HSE06+D3(BJ) gives Zr2TiS3H3Cl3 (Cm) an average volume per atom of 15 Å3/atom.

AM05 gives BeTe2Zn (Pmn2_1) (+2.4% [001] uniaxial strain) a computed bandgap energy of 2.0 eV.

rVV10 gives Ag2Ga2S3Se (R3m) (in the In2Ga2S3Se lattice) a density of electronic states g(E) within roughly 0.2 eV on either side of the Fermi level of 0.432 states/eV per atom.

hybrid DFT (HSE06) predicts that L12 Ag3In (shear strain of +2.25% between the [001] and [110] directions) has a density of electronic states g(E) within roughly 0.2 eV on either side of the Fermi level of 0.244 states/eV per atom, an average Fermi velocity of 14.19 10⁵ m/s and a τ of 1.163 GPa.

DFT (r2SCAN) gives O8SbVY2 (I-4m2) an average volume per atom of 14 Å3/atom.

DFT (r2SCAN) gives Bi3O2S4Sb (Cm) a lowest optical-branch frequency at the BZ center (negative for an imaginary mode) of 36.90 cm⁻¹, an average electronic part of the relative permittivity of 9.927 and a n_avg (long-wavelength limit, mean over directions) of 3.151.

DFT (PBEsol) predicts that Ba2MgS2Br2 (I4/mmm) (+2% biaxial strain in the (100) plane, other dimensions held) (remark: without LO-TO splitting) has a highest-frequency Γ mode without LO–TO splitting of 380 cm⁻¹.

PET-OMat-S (machine-learned potential) gives Cd3S3TeZn (P3m1) (-3% equibiaxial strain in (0001)) an average volume per atom of 26 Å3/atom.

DFT (PBEsol) gives Br2HK (I4/mcm) a ρ of 3.087 g/cm³, a mean nearest-neighbour (NN) spacing of 2.127 Å, a unit-cell parameter a of 7.256 Å, a lattice parameter c of 8.168 Å and a mean first-shell distance at the Br site of 1.706 Å.

DFT (PBEsol) gives Ag2P2Zr (P-3m1) an average volume per atom of 18 Å3/atom.

DFT (PBEsol) gives CuHfRh2 (P4/mmm) a density of electronic states g(E) within roughly 0.2 eV on either side of the Fermi level of 0.874 states/eV per atom and an average Fermi velocity of 2.879 10⁵ m/s.

DFT (r2SCAN) predicts that GaInPSb (P2_1/m) has a formation energy from the elements of 0.0 eV/atom.

DFT (r2SCAN) predicts that CuRu2Ta (I-4m2) has a formation energy from the elements of -0.1 eV/atom.

rev-vdW-DF2 predicts that VPd2Au (P4/mmm) has a lowest optical-branch frequency at the BZ center (negative for an imaginary mode) of 77.38 cm⁻¹.

hybrid DFT (HSE06) predicts that AlGa2Ni2 (P-3m1) (-1% equibiaxial strain in (0001)) has a lowest optical-branch frequency at the BZ center (negative for an imaginary mode) of 160.4 cm⁻¹.

r²SCAN+SOC gives alpha-iron disilicide a density of electronic states g(E) within roughly 0.4 eV on either side of the Fermi level of 0.382 states/eV per atom.

DFT (r2SCAN) predicts that AlNiRuTi (F-43m) has a density of electronic states g(E) within roughly 0.2 eV on either side of the Fermi level of 0.713 states/eV per atom and an average Fermi velocity of 3.392 10⁵ m/s.

DFT (LDA) predicts that CaCu2Se2 (P-3m1) has a lowest optical-branch frequency at the BZ center (negative for an imaginary mode) of 51.31 cm⁻¹.

PET-OMAD-S (machine-learned potential) gives HHfN (F-43m) (remark: without LO-TO splitting) a highest-frequency Γ mode without LO–TO splitting of 1197 cm⁻¹.

MACE-MPA-0 (machine-learned potential) gives C2CaCu (Amm2) a lowest optical-branch frequency at the BZ center (negative for an imaginary mode) of 173.9 cm⁻¹.

DFT (PBEsol) gives BaO3Sb (P-1) a formation energy from the elements of -2.1 eV/atom.

DFT (PBEsol) gives AgB6Nb2 (P6/mmm) (in the MgNb2B6 lattice) a computed bandgap energy of 0.0 eV.

DFT (LDA) gives Cl6InPbSc (P312) (remark: doubtful: it relaxed to a cell whose proportions differ from the given one's by over 8%) a computed minimum vertical band gap of 2.508 eV.

hybrid DFT (HSE06) predicts that AgCuSi2Y (I-4m2) has a computed bandgap energy of 0.0 eV.

DFT (PBEsol) predicts that BGa3In2P6 (Pmm2) has a formation energy from the elements of -0.2 eV/atom.

DFT (r2SCAN) gives CdPb4STe4 (R-3m) (+2% [1-100] uniaxial strain) (remark: without LO-TO splitting) a highest-frequency Γ mode without LO–TO splitting of 188 cm⁻¹.

DFT (r2SCAN) predicts that La3In2Al (P-3m1) has a ρ of 6.215 g/cm³, a mean nearest-neighbour (NN) spacing of 3.370 Å, a unit-cell parameter a of 5.533 Å, a lattice parameter c of 6.785 Å and a ⟨d_NN⟩ (Al site, 8-fold coordination) of 3.375 Å.

vdW-DF3-opt2 predicts that InRhZr4 (P4/mmm) has a density of electronic states g(E) within roughly 0.2 eV on either side of the Fermi level of 0.769 states/eV per atom.

DFT (r2SCAN) predicts that As2BaMgSr (Cmc2_1) (at p = 0.5 GPa) has an average volume per atom of 30 Å3/atom.

SevenNet-l3i5 (machine-learned potential) gives CdO4Sc2 (P-42m) a bulk modulus K of 72 GPa.

r²SCAN-L predicts that Sc3NiAl5 (P-62m) (on the lattice of La3NiAl5) has a density of electronic states g(E) within roughly 0.2 eV on either side of the Fermi level of 0.442 states/eV per atom.

DFT (PBEsol) predicts that GeNiRuSiSr (C222_1) has a speed of sound (longitudinal, polycrystalline) of 5.155 km/s, a shear sound speed (polycrystalline) of 3.083 km/s and a Debye temperature Θ_D from the average sound velocity of 392.0 K.